First-principles data

r²SCAN+rVV10 run on ZrS3 monolayer contacted by IrTe2 finished: work per unit area to rigidly separate the interface = 0.290 J m⁻², interface distance d = 3.42 Å, contact work function = 5.17 eV
r²SCAN+rVV10 with HSE06 band edges run on NaF(100) (Fm-3m)/InGaP2(112) (P-4m2) [zincblende (110)] finished: band offset VBM(NaF) − VBM(InGaP2) = -4.44 eV, band offset CBM(NaF) − CBM(InGaP2) = 2.62 eV
r²SCAN+rVV10 with HSE06 band edges run on MgCl2(0001) (P-3m1)/CuGaS2(110) (I-42d), fit 2 finished: band offset VBM(MgCl2) − VBM(CuGaS2) = -2.96 eV, band offset CBM(MgCl2) − CBM(CuGaS2) = 1.86 eV
r²SCAN with HSE06 band edges run on MnTa/Al2O3 interface (remark: a learned potential made the glass; doubtful) finished: p-type barrier height = 4.37 eV
r2SCAN meta-GGA run on Al5TiO9 (P-1, No. 2) (remark: the crystal is unstable) finished: −ΔE_rxn with solid Ni = 0.50 eV per Ni atom
r²SCAN+rVV10 with HSE06 band edges run on SnS2(0001) (P-3m1)/MgSe2(110) (Pa-3) finished: band offset VBM(SnS2) − VBM(MgSe2) = -1.18 eV, band offset CBM(SnS2) − CBM(MgSe2) = -1.56 eV
r²SCAN+rVV10 run on CaF2(111) (Fm-3m) grown on Ag3PS4(010) (Pmn21) finished: work of separation = 0.323 J m⁻², minimum distance across the interface d_min = 2.70 Å, interfacial dipole shift = -0.320 eV
an optimally tuned hybrid with spin-orbit coupling run on Li7CuTe2O10 (P-1, No. 2) finished: calculated energy band gap = 3.3 eV
HSE06 hybrid DFT run on In4GaN5 (P21, No. 4), carriers: electrons finished: effective mass m* of electrons along the axis of smallest mass from the HSE06 hybrid functional = 0.09 m₀, m_e* (HSE06, heaviest direction) = 0.10 m₀, assured electron density-of-states effective mass (HSE06) = 0.09 m₀, HSE06 conduction-band complexity factor = 0.9, assured N_v*K* for electrons (HSE06) = 0.9, min[E_CB2(k) − E_CB1(k)] for k near the CBM (HSE06) = 2.36 eV
DFT (PBEsol) run on LiHf3Re2 (P-3m1, No. 164) finished: volumetric mass density = 14.85 g/cm³, energy above the convex hull of competing phases = 22 meV per atom, electronic DOS g(E_F) = 0.62 per eV per atom
r²SCAN+rVV10 run on Fm-3m NbC(100) on Fm-3m SrO(100) (remark: this method failed a lab check: work of separation) finished: work of separation = 0.756 J m⁻²
r²SCAN+rVV10 with HSE06 band edges run on film of CuSe2(101) (Pnnm) on PbTiO3(100) (Pm-3m) (remark: this method failed a lab check: a barrier's change between two metals on one substrate) finished: n-type barrier height = 1.70 eV, p-type barrier height = 1.00 eV
r²SCAN+rVV10 run on TiB(001) (Pnma) grown on MgAl2C2(0001) (P-3m1) finished: minimum distance across the interface d_min = 1.66 Å, interfacial dipole shift = 0.840 eV
r²SCAN+rVV10 run on KMgF3(100) (Pm-3m) grown on SrSe(100) (Fm-3m) finished: work of separation = 0.459 J m⁻², minimum distance across the interface d_min = 2.61 Å, interfacial dipole shift = -0.336 eV
r2SCAN meta-GGA run on Nb2GaN (P63/mmc, No. 194) finished: volume = 14 Å³ per atom
r²SCAN+rVV10 run on Fm-3m TaC(100) on Fm-3m SrSe(100) (remark: this method failed a lab check: work of separation) finished: work of separation = 0.696 J m⁻²